DFT results

Cl at the Σ5 (001) twist boundary in face-centred cubic Rh, area per solute atom of 0.72 nm²; DFT-PBEsol (remark: the same calculation in r2SCAN missed its lab check); segregation energy from a substitutional site in bulk Rh (negative if bound) (most stable site) -1.49 eV